Simulation summary

[r²SCAN] TbTmAg2O4 (No. 164): enthalpy of formation = -2.52 eV per atom
[r²SCAN] Hf2ZrNi2Pd2P4 (No. 6): enthalpy of formation = -1.04 eV per atom
[r²SCAN] Sc2TaB6 (P6/mmm): enthalpy of formation = -0.96 eV per atom
[r²SCAN] Ag2HF3 (P-1): enthalpy of formation = -1.31 eV per atom